DFT results

La2CuRhO6 in R-3 by DFT (r2SCAN) -> phonon band centre 289 1/cm, Debye temperature from the mean phonon frequency 555 K, maximum phonon gap width Δω_max 30 1/cm, zero-point vibrational energy (ZPVE) 53.8 meV/atom, specific heat cv at 298 K 0.382 J g⁻¹ K⁻¹
CaMnP2O7 in P-1 by r2SCAN+U -> calcium phonon band centre 198 1/cm, manganese phonon band centre 179 1/cm, phosphorus phonon band centre 643 1/cm, oxygen phonon band centre 514 1/cm